r2SCAN meta-GGA predicts that Al2Cu4In2La3 in Fmm2, no. 42 (remark: doubtful: it includes the strain energy of another functional's geometry) has a ΔE_mix vs. I-43m La3Cu4Al4 and I-43m La3Cu4In4 of 3.382 meV atom⁻¹.